With r²SCAN, we obtain for layered perovskite rubidium lanthanum tantalate a bulk over shear modulus of 2.73, a longitudinal sound speed of 4.34 km/s, a transverse sound speed of 2.15 km/s, a mean sound speed of 2.42 km/s, a Debye temperature of 290 K and a minimum lattice thermal conductivity of 0.78 W/(m K). With r²SCAN, we obtain for Al1 Ti5 Zn4 (P4/mmm, tetragonal) (remark: metallic, and in good metals electrons carry most of the heat) a bulk over shear modulus of 1.64, a longitudinal sound speed of 6.11 km/s, a transverse sound speed of 3.54 km/s, a mean sound speed of 3.93 km/s, a Debye temperature of 469 K and a minimum lattice thermal conductivity of 1.2 W/(m K). Calculations on Ga2 Yb1 (P6/mmm, hexagonal) with r²SCAN (remark: metallic, and in good metals electrons carry most of the heat) yield a bulk over shear modulus of 1.42, a longitudinal sound speed of 3.53 km/s, a transverse sound speed of 2.13 km/s, a mean sound speed of 2.35 km/s, a Debye temperature of 256 K and a minimum lattice thermal conductivity of 0.58 W/(m K). Calculations on BaC2O4·H2O (C2/m) with r²SCAN yield a bulk over shear modulus of 2.55, a longitudinal sound speed of 4.46 km/s, a transverse sound speed of 2.26 km/s, a mean sound speed of 2.53 km/s, a Debye temperature of 332 K and a minimum lattice thermal conductivity of 0.97 W/(m K). With r²SCAN, we obtain for scandium disilicide (ScSi2) (C2/m, monoclinic) (remark: metallic, and in good metals electrons carry most of the heat) a bulk over shear modulus of 1.66, a longitudinal sound speed of 7.37 km/s, a transverse sound speed of 4.26 km/s, a mean sound speed of 4.73 km/s, a Debye temperature of 543 K and a minimum lattice thermal conductivity of 1.3 W/(m K). With r²SCAN, we obtain for Au2 S2 Y7 (Imm2, orthorhombic) (remark: metallic, and in good metals electrons carry most of the heat) a bulk over shear modulus of 1.95, a longitudinal sound speed of 4.18 km/s, a transverse sound speed of 2.31 km/s, a mean sound speed of 2.57 km/s, a Debye temperature of 261 K and a minimum lattice thermal conductivity of 0.57 W/(m K). Calculations on Al5 In1 Sr5 (P-6m2, hexagonal) with r²SCAN (remark: metallic, and in good metals electrons carry most of the heat) yield a bulk over shear modulus of 1.67, a longitudinal sound speed of 4.30 km/s, a transverse sound speed of 2.48 km/s, a mean sound speed of 2.75 km/s, a Debye temperature of 266 K and a minimum lattice thermal conductivity of 0.54 W/(m K). Calculations on Nb5 O9 (P-1, triclinic) with r²SCAN (remark: metallic, and in good metals electrons carry most of the heat) yield a bulk over shear modulus of 2.52, a longitudinal sound speed of 6.97 km/s, a transverse sound speed of 3.55 km/s, a mean sound speed of 3.98 km/s, a Debye temperature of 520 K and a minimum lattice thermal conductivity of 1.5 W/(m K). Calculations on As4 Au1 Ba2 Cu3 (P-4m2, tetragonal) with r²SCAN (remark: metallic, and in good metals electrons carry most of the heat) yield a bulk over shear modulus of 2.32, a longitudinal sound speed of 3.91 km/s, a transverse sound speed of 2.05 km/s, a mean sound speed of 2.29 km/s, a Debye temperature of 248 K and a minimum lattice thermal conductivity of 0.59 W/(m K). With r2SCAN+rVV10, we obtain for Ba2RhBi6 (P-3m1) (remark: metallic, and in good metals electrons carry most of the heat) a bulk over shear modulus of 3.94, a longitudinal sound speed of 2.55 km/s, a transverse sound speed of 1.11 km/s, a mean sound speed of 1.25 km/s, a Debye temperature of 118 K and a minimum lattice thermal conductivity of 0.27 W/(m K). Calculations on Br2 Fe2 O5 Sr3 (I4/mmm, tetragonal) with r2SCAN+U+rVV10 yield a bulk over shear modulus of 1.49, a longitudinal sound speed of 4.59 km/s, a transverse sound speed of 2.73 km/s, a mean sound speed of 3.02 km/s, a Debye temperature of 353 K and a minimum lattice thermal conductivity of 0.86 W/(m K). Calculations on C6H18Cl2MnN18O4 (P3) with r2SCAN+rVV10 yield a bulk over shear modulus of 4.13, a longitudinal sound speed of 3.91 km/s, a transverse sound speed of 1.67 km/s, a mean sound speed of 1.89 km/s, a Debye temperature of 268 K and a minimum lattice thermal conductivity of 0.91 W/(m K). With r²SCAN, we obtain for Al1 Cu1 O8 P2 Rb1 (P2_1/c, monoclinic) a bulk over shear modulus of 1.62, a longitudinal sound speed of 5.62 km/s, a transverse sound speed of 3.27 km/s, a mean sound speed of 3.63 km/s, a Debye temperature of 463 K and a minimum lattice thermal conductivity of 1.2 W/(m K). With r2SCAN+rVV10, we obtain for Fe2 K9 S7 (P2_13, cubic) a bulk over shear modulus of 2.13, a longitudinal sound speed of 4.24 km/s, a transverse sound speed of 2.28 km/s, a mean sound speed of 2.54 km/s, a Debye temperature of 251 K and a minimum lattice thermal conductivity of 0.54 W/(m K). Calculations on Ca6 Rh1 Sr1 (C2/c, monoclinic) with r²SCAN (remark: metallic, and in good metals electrons carry most of the heat) yield a bulk over shear modulus of 1.66, a longitudinal sound speed of 3.70 km/s, a transverse sound speed of 2.14 km/s, a mean sound speed of 2.38 km/s, a Debye temperature of 206 K and a minimum lattice thermal conductivity of 0.38 W/(m K). Calculations on Ca2GeTe3 (Immm) with r2SCAN+rVV10 yield a bulk over shear modulus of 1.55, a longitudinal sound speed of 4.14 km/s, a transverse sound speed of 2.44 km/s, a mean sound speed of 2.70 km/s, a Debye temperature of 258 K and a minimum lattice thermal conductivity of 0.52 W/(m K). Calculations on Mn1 Rh6 Ta1 (P4/mmm, tetragonal) with r²SCAN (remark: metallic, and in good metals electrons carry most of the heat) yield a bulk over shear modulus of 1.84, a longitudinal sound speed of 5.86 km/s, a transverse sound speed of 3.29 km/s, a mean sound speed of 3.66 km/s, a Debye temperature of 451 K and a minimum lattice thermal conductivity of 1.2 W/(m K). With r²SCAN, we obtain for Nb2 Ta8 Zr1 (C2/m, monoclinic) (remark: metallic, and in good metals electrons carry most of the heat) a bulk over shear modulus of 3.69, a longitudinal sound speed of 4.15 km/s, a transverse sound speed of 1.85 km/s, a mean sound speed of 2.09 km/s, a Debye temperature of 235 K and a minimum lattice thermal conductivity of 0.63 W/(m K). With r²SCAN, we obtain for K1 Ni1 Pa1 S3 (Cmcm, orthorhombic) a bulk over shear modulus of 1.78, a longitudinal sound speed of 3.79 km/s, a transverse sound speed of 2.15 km/s, a mean sound speed of 2.39 km/s, a Debye temperature of 250 K and a minimum lattice thermal conductivity of 0.56 W/(m K). With r²SCAN, we obtain for Ag1 Al3 Zn2 (Cmc2_1, orthorhombic) (remark: metallic, and in good metals electrons carry most of the heat) a bulk over shear modulus of 2.00, a longitudinal sound speed of 5.14 km/s, a transverse sound speed of 2.82 km/s, a mean sound speed of 3.14 km/s, a Debye temperature of 364 K and a minimum lattice thermal conductivity of 0.91 W/(m K). With r²SCAN, we obtain for MgZrPt2Bi2 (I-42d) (remark: metallic, and in good metals electrons carry most of the heat) a bulk over shear modulus of 2.45, a longitudinal sound speed of 3.84 km/s, a transverse sound speed of 1.97 km/s, a mean sound speed of 2.21 km/s, a Debye temperature of 232 K and a minimum lattice thermal conductivity of 0.54 W/(m K). Calculations on Bi1 Fe2 O6 Y1 (R3, rhombohedral) with r2SCAN+U yield a bulk over shear modulus of 2.11, a longitudinal sound speed of 5.77 km/s, a transverse sound speed of 3.11 km/s, a mean sound speed of 3.47 km/s, a Debye temperature of 451 K and a minimum lattice thermal conductivity of 1.3 W/(m K). With r²SCAN, we obtain for In2 Mg1 Pd3 (P-3m1, trigonal) (remark: metallic, and in good metals electrons carry most of the heat) a bulk over shear modulus of 3.32, a longitudinal sound speed of 4.33 km/s, a transverse sound speed of 2.01 km/s, a mean sound speed of 2.26 km/s, a Debye temperature of 262 K and a minimum lattice thermal conductivity of 0.71 W/(m K). Calculations on Ag3 Ca3 Zn8 (Immm, orthorhombic) with r²SCAN (remark: metallic, and in good metals electrons carry most of the heat) yield a bulk over shear modulus of 2.35, a longitudinal sound speed of 4.09 km/s, a transverse sound speed of 2.13 km/s, a mean sound speed of 2.39 km/s, a Debye temperature of 267 K and a minimum lattice thermal conductivity of 0.66 W/(m K).